Computed values

crystal & case & functional & monoclinic angle [degrees] & volume per cation site [Å³] \\
\hline
strontium and niobium co-doped Hf$_{0.5}$Zr$_{0.5}$O$_{2}$, monoclinic P21/c polymorph, 6.25% and 12.5% of cation sites respectively & stress-free, one quasi-random Hf13Zr13Nb4Sr2O64 cell & r2SCAN+rVV10 & 98.9 & 34.87 \\
gallium and phosphorus co-doped Hf$_{0.5}$Zr$_{0.5}$O$_{2}$, monoclinic P21/c polymorph, 9.38% and 9.38% of cation sites respectively & stress-free, one quasi-random Hf13Zr13Ga3P3O64 cell & r2SCAN+rVV10 & 101.0 & 34.61 \\
monoclinic (P21/c) HfO2 with Mg on 3.12% of the cation sites and W on 3.12% of the cation sites & stress-free, one quasi-random Hf30MgWO64 cell & r2SCAN+rVV10 & 99.2 & 34.08 \\
magnesium and tantalum co-doped Hf$_{0.5}$Zr$_{0.5}$O$_{2}$, monoclinic P21/c polymorph, 3.12% and 6.25% of cation sites respectively & stress-free, one quasi-random Zr15Hf14Ta2MgO64 cell & r2SCAN+rVV10 & 99.2 & 34.39 \\